First-principles data

Compound  Space group  System  Theory  Computed band-gap energy [eV]
KLaSn₂O₆  P4/mmm  -  PBE0@PBE  3.88
Ga₂AlAs₂Sb  Cm  under uniaxial strain of -2.25% in the [001] direction  PBE+D3  0.42